Simulation summary

Si(100)-(2×1) with two H atoms per dimer, one at each end, surface Si atom (bonded to H and 2 Si, and to Sn of the adsorbate; level with the adsorbate-free surface's top heavy atom) beside reacted SnCl4 (split into Cl3Sn (on Si) and Cl (on Si)), coverage 0.85 per nm² by HSE06 ΔSCF on r2SCAN+rVV10 geometries (remark: its lab check passed, but had no case like this; other products may be lower) -> Si 2p3/2 BE (vs. E_vac of the adsorbate-free surface, one-point calibration to experiment) 104.49 eV, Si 2p3/2 CLS relative to the substrate component 0.58 eV
clean (010)-oriented NiSi surface (Pnma convention, b shorter than a and c), surface Si atom (bonded to 4 Ni and Si, and to S of the adsorbate; level with the adsorbate-free surface's top heavy atom) beside reacted EtSH (split into C2H5S (on Si) and H (on Si)), coverage 0.89 per nm² by RPBE ΔSCF on r2SCAN+rVV10 geometries (remark: its lab check passed, but had no case like this; the thin slab distorts; the surface is metastable, as it has a lower form; other products may be lower) -> binding energy Eb of the silicon 2p3/2 level with respect to the Fermi energy after calibration to one experimental line 99.64 eV, Si 2p3/2 CLS relative to the substrate component -0.03 eV
Cl-covered α-cristobalite SiO2(101) (Cl coverage = 4.9 nm⁻²) by r2SCAN ΔSCF on r2SCAN+rVV10 geometries (remark: its lab check passed, but had no case like this) -> BE(Si 2p3/2) relative to E_vac for interior atoms ~5 Å beneath the surface (single-line experimental calibration) 109.04 eV, BE(O 1s) relative to E_vac for interior atoms ~5 Å beneath the surface (single-line experimental calibration) 538.46 eV
bare β-Si3N4 (0001) surface, surface Si atom (bonded to 3 N and H; 0.3 Å below the adsorbate-free surface's top heavy atom) beside intact adsorbed SiH4, coverage 0.67 per nm² by r2SCAN ΔSCF on r2SCAN+rVV10 geometries (remark: its lab check passed, but had no case like this; the surface is metastable, as it has a lower form; at best metastable, as a reacted form is lower) -> Si 2p3/2 BE (vs. E_vac of the adsorbate-free surface, one-point calibration to experiment) 106.92 eV, Si 2p3/2 CLS relative to the substrate component 0.11 eV, ΔBE_initial(Si 2p3/2) vs. substrate peak 0.20 eV, Si 2p3/2 final-state shift vs. the substrate line -0.09 eV
Ru(0001), with a quarter layer of O in hcp hollows (2×2), Si atom (bonded to 4 O) of intact adsorbed Si(OEt)4, coverage 0.99 per nm² by RPBE ΔSCF on r2SCAN+rVV10 geometries (remark: its lab check passed, but had no case like this; the hole is probably overscreened in this small cell) -> binding energy Eb of the silicon 2p3/2 level with respect to the Fermi energy after calibration to one experimental line 102.76 eV
clean Si-Co-Si trilayer-terminated CoSi2(111), surface Si atom (bonded to 3 Co and 2 Si, and to C of the adsorbate; 0.1 Å above the adsorbate-free surface's top heavy atom; one of 2 alike) beside intact adsorbed CpH, coverage 0.91 per nm² by PBEsol ΔSCF on r2SCAN+rVV10 geometries (remark: its lab check passed, but had no case like this) -> binding energy Eb of the silicon 2p3/2 level with respect to the Fermi energy after calibration to one experimental line 99.32 eV, Si 2p3/2 CLS relative to the substrate component -0.25 eV